Calculated properties

bare (0001) face of cobalt, reaction Mo(NtBu)2(NMe2)2 → C12H29MoN4* + H* (by C-H scission; Mo(NtBu)2(NMe2)2 = bis(tert-butylimido)bis(dimethylamido)molybdenum), surface cell area 1.47 nm², p = 10 Pa by transition-state theory on rev-vdW-DF2//r²SCAN+rVV10 (remark: this method missed its lab check on sticking probabilities; with estimated vibrations) -> log10 k_fwd (k_fwd in s⁻¹, adsorbed reactant) at 250 °C 7.7
bare (110) face of molybdenum, reaction MoF6 → MoF5* + F* at a full inhibitor layer of butylphosphonic acid (bound by BuPO3H2 → PC4H10O3* + ½ H2; 5.9 per nm²), surface cell area 1.54 nm², p = 10 Pa by transition-state theory on rev-vdW-DF2//r²SCAN+rVV10 (remark: not checked against measurements; a structure isn't fully relaxed; each molecule is taken to wait as the bound ion; from a constrained structure, not a true saddle; its electronic state is in doubt; the adsorbed precursor is ionized, so this holds only at about one per cell; the inhibitors move aside, over an unknown barrier; with estimated vibrations) -> log10 k_fwd (k_fwd in s⁻¹, adsorbed reactant) at 400 °C -36.1
a-HfO2 with an OH site density of 6.7 sites/nm², reaction O-[C2H6ClSi]* + Hf(NMe2)4 → O-Hf(NMe2)3* + [C2H6ClSi]NMe2 (Hf(NMe2)4 = tetrakis(dimethylamido)hafnium) at a full inhibitor layer of dichlorodimethylsilane (bound by SiMe2Cl2 + H* → SiC2H6Cl* + HCl; 3.3 per nm²), less one molecule per cell,, surface cell area 1.19 nm², p = 10 Pa by transition-state theory on optB88-vdW//r²SCAN+rVV10 (remark: not checked against measurements; an unconfirmed saddle; one patch of a glass that a learned potential made; with estimated vibrations) -> log10 k_fwd (k_fwd in s⁻¹, adsorbed reactant) at 250 °C -7.7
amorphous SiO2 with 4.1 OH per nm², reaction O-[C3H9Si]* + AlH3(NMe3) → O-AlH2(NMe3)* + [C3H9Si]H (AlH3(NMe3) = trihydrido(trimethylamine)aluminium) at a full inhibitor layer of (dimethylamino)trimethylsilane (bound by SiMe3(NMe2) + H* → SiC3H9* + C2H7N; 2.8 per nm²), 1.45 nm² cell, gas at 10 Pa by transition-state theory on rev-vdW-DF2//r²SCAN+rVV10 (remark: not checked against measurements; one patch of a glass that a learned potential made; the slab has a lower form; with estimated vibrations) -> log10 k_fwd (k_fwd in s⁻¹, adsorbed reactant) at 250 °C 1.0
a-Si3N4 surface bearing 4.3 NH2 groups and 4.3 NH groups per nm², reaction Ru(tmm)(CO)3 → Ru(tmm)(CO)2* + CO (Ru(tmm)(CO)3 = tricarbonyl(trimethylenemethane)ruthenium) at a full inhibitor layer of pinacolborane (bound by HBpin + H* → BC6H12O2* + H2; 1.7 per nm²), surface cell area 1.16 nm², p = 10 Pa by transition-state theory on HSE06-D3(BJ)//r²SCAN+rVV10 (remark: not checked against measurements; from a constrained structure, not a true saddle; its edge-sharing tetrahedra may be unusually reactive; one patch of a glass that a learned potential made; the constraint may raise the top; the slab has a lower form; with estimated vibrations) -> log10 k_fwd (k_fwd in s⁻¹, adsorbed reactant) at 250 °C -14.2
bare (111) face of copper, reaction Ru(tmm)(CO)3 → Ru(tmm)(CO)2* + CO* (Ru(tmm)(CO)3 = tricarbonyl(trimethylenemethane)ruthenium) at a full inhibitor layer of octylphosphonic acid (bound by OctPO3H2 → PC8H18O3* + ½ H2; 5.4 per nm²), less one molecule per cell,, surface cell area 1.48 nm², p = 10 Pa by transition-state theory on optB88-vdW//r²SCAN+rVV10 (remark: not checked against measurements; a structure isn't fully relaxed; a surface atom is drawn up, over an unknown barrier; from a constrained structure, not a true saddle; the inhibitors move aside, over an unknown barrier; the reference layer relaxed to a lower form; with estimated vibrations) -> log10 k_fwd (k_fwd in s⁻¹, adsorbed reactant) at 250 °C -22.9
clean TiN(100), reaction [C4H9S]* + MoO2Br2 → Br* + [C4H9S]MoO2Br at a full inhibitor layer of butanethiol (bound by BuSH → C4H9S* + ½ H2; 5.6 per nm²), surface cell area 1.78 nm², p = 10 Pa by transition-state theory on rev-vdW-DF2//r²SCAN+rVV10 (remark: not checked against measurements; from a constrained structure, not a true saddle; the reference layer relaxed to a lower form; the top may be a constrained point on the way into the layer; with estimated vibrations) -> log10 k_fwd (k_fwd in s⁻¹, adsorbed reactant) at 400 °C -3.7
clean NiSi(010) (Pnma setting, b the shortest axis), reaction Ru(tmm)(CO)3 → Ru(tmm)(CO)2* + CO* (Ru(tmm)(CO)3 = tricarbonyl(trimethylenemethane)ruthenium) at a full inhibitor layer of aniline (bound by aniline → C6H6N* + H*; 2.7 per nm²), less one molecule per cell,, surface cell area 1.13 nm², p = 10 Pa by transition-state theory on r²SCAN+rVV10 (remark: not checked against measurements; from a constrained structure, not a true saddle; the slab has a lower form; the top may be a constrained point on the way into the layer; with estimated vibrations) -> log10 k_fwd (k_fwd in s⁻¹, adsorbed reactant) at 250 °C 4.0, log10(k_−1/s⁻¹) for the reverse step at 250 °C -1.2, log10 of the site-normalized forward reaction rate in s⁻¹ at 250 °C, treating the reaction as irreversible -2.1
a-Al2O3 with an OH site density of 7.2 sites/nm², reaction O-H* + Ru(EtCp)(NC4H4) → O-Ru(NC4H4)* + EtCpH (Ru(EtCp)(NC4H4) = (ethylcyclopentadienyl)(pyrrolyl)ruthenium), surface cell area 1.11 nm², p = 10 Pa by transition-state theory on optB88-vdW//r²SCAN+rVV10 (remark: r2SCAN+rVV10 missed its lab check on sticking probabilities; a lower path may exist; one patch of a glass that a learned potential made; the slab has a lower form) -> log10 k_fwd (k_fwd in s⁻¹, adsorbed reactant) at 250 °C -11.9
bare C54 TiSi2(001) surface, reaction Hf(NMe2)4 → C8H23HfN4* + H* (by C-H scission; Hf(NMe2)4 = tetrakis(dimethylamido)hafnium) at a full inhibitor layer of aniline (bound by aniline → C6H6N* + H*; 4.5 per nm²), less one molecule per cell,, surface cell area 1.57 nm², p = 10 Pa by transition-state theory on optB88-vdW//r²SCAN+rVV10 (remark: not checked against measurements; other bonds change too; the inhibitors move aside, over an unknown barrier; the slab has a lower form; with estimated vibrations) -> log10 k_fwd (k_fwd in s⁻¹, adsorbed reactant) at 250 °C -11.0
bare W(110), reaction [C4H9S]* + Mo(NMe2)4 → NMe2* + [C4H9S]Mo(NMe2)3 (Mo(NMe2)4 = tetrakis(dimethylamido)molybdenum) at a full inhibitor layer of butanethiol (bound by BuSH → C4H9S* + ½ H2; 6.1 per nm²), less one molecule per cell,, 1.48 nm² cell, gas at 10 Pa by transition-state theory on rev-vdW-DF2//r²SCAN+rVV10 (remark: not checked against measurements; from a constrained structure, not a true saddle; the reference layer relaxed to a lower form; with estimated vibrations) -> log10 k_fwd (k_fwd in s⁻¹, adsorbed reactant) at 250 °C -47.3
wurtzite CoO(0001) with 5.7 bridging OH per nm² (a model of cobalt's native oxide), carrying the product of Ru(dmbd)(CO)3 → Ru(dmbd)(CO)2* + CO, reaction Ru(dmbd)(CO)2* + H2 → RuH(CO)2(dmbd·H)*, 1.40 nm² cell, gas at 10 Pa by transition-state theory on HSE06-D3(BJ)//r²SCAN+rVV10 (remark: not checked against measurements) -> log10 k_fwd (k_fwd in s⁻¹, adsorbed reactant) at 250 °C -2.0
bare (0001) face of ruthenium, reaction Ru(tmm)(CO)3 → C7H5O3Ru* + H* (by C-H scission; Ru(tmm)(CO)3 = tricarbonyl(trimethylenemethane)ruthenium) at a full inhibitor layer of (dimethylamino)dimethyl(octyl)silane (bound by SiMe2(nOct)(NMe2) → SiC12H28N* + ½ H2; 1.9 per nm²), less one molecule per cell,, surface cell area 1.57 nm², p = 10 Pa by transition-state theory on rev-vdW-DF2//r²SCAN+rVV10 (remark: not checked against measurements; from a constrained structure, not a true saddle; the reference layer relaxed to a lower form; the top may be a constrained point on the way into the layer; with estimated vibrations) -> log10 k_fwd (k_fwd in s⁻¹, adsorbed reactant) at 250 °C 12.9
amorphous WO3 with 4.1 OH/nm² (model of the native oxide on W), reaction Ru(EtCp)(dmpd) → C14H19Ru* + H* (by C-H scission; Ru(EtCp)(dmpd) = (2,4-dimethylpentadienyl)(ethylcyclopentadienyl)ruthenium), surface cell area 1.46 nm², p = 10 Pa by transition-state theory on rev-vdW-DF2//r²SCAN+rVV10 (remark: this method missed its lab check on sticking probabilities; an upper limit; from a constrained structure, not a true saddle; one patch of a glass that a learned potential made; with estimated vibrations) -> log10 k_fwd (k_fwd in s⁻¹, adsorbed reactant) at 250 °C -6.8
hydroxylated (0001) face of hexagonal wurtzite ZnO with OH in bridging positions at 5.6 groups per nm², reaction HfCl4 → HfCl3* + Cl* at a full inhibitor layer of (dimethylamino)trimethylsilane (bound by SiMe3(NMe2) + H* → SiC3H9* + C2H7N; 2.8 per nm²), surface cell area 1.44 nm², p = 10 Pa by transition-state theory on rev-vdW-DF2//r²SCAN+rVV10 (remark: not checked against measurements; the polar slab has an unscreened field; with estimated vibrations) -> log10 k_fwd (k_fwd in s⁻¹, adsorbed reactant) at 250 °C -0.9
amorphous MoO3 with an OH density of 4.1 nm⁻², as a model of native Mo oxide, reaction O-H* + Ru(EtCp)2 → O-Ru(EtCp)* + EtCpH (Ru(EtCp)2 = bis(ethylcyclopentadienyl)ruthenium) at a full inhibitor layer of ethanol (bound by EtOH + OH* → C2H5O* + H2O; 3.4 per nm²), less one molecule per cell,, surface cell area 1.46 nm², p = 10 Pa by transition-state theory on rev-vdW-DF2//r²SCAN+rVV10 (remark: not checked against measurements; from a constrained structure, not a true saddle; one patch of a glass that a learned potential made; the adsorbed precursor is ionized, so this holds only at about one per cell; with estimated vibrations) -> log10 k_fwd (k_fwd in s⁻¹, adsorbed reactant) at 250 °C -1.2
hydroxylated hexagonal La2O3(0001), with 10.0 OH per nm², reaction Ru(tmm)(CO)3 → Ru(tmm)(CO)2* + CO (Ru(tmm)(CO)3 = tricarbonyl(trimethylenemethane)ruthenium), 1.20 nm² cell, gas at 10 Pa by transition-state theory on ωB97M-V//r²SCAN+rVV10 (remark: r2SCAN+rVV10 missed its lab check on sticking probabilities; a lower path may exist; includes a rearrangement of the surface; other bonds change too; the slab has a lower form; the surface has many forms, and lower ones may exist; with estimated vibrations) -> log10 k_fwd (k_fwd in s⁻¹, adsorbed reactant) at 250 °C -2.8
Si(110) covered by a monolayer of hydrogen (one atom bound to each uppermost Si), reaction Si-H* + HfCp(NMe2)3 → Si-Hf(NMe2)3* + CpH (HfCp(NMe2)3 = (cyclopentadienyl)tris(dimethylamido)hafnium), surface cell area 1.25 nm², p = 10 Pa by transition-state theory on rev-vdW-DF2//r²SCAN+rVV10 (remark: this method missed its lab check on sticking probabilities; with estimated vibrations) -> log10 k_fwd (k_fwd in s⁻¹, adsorbed reactant) at 250 °C -8.9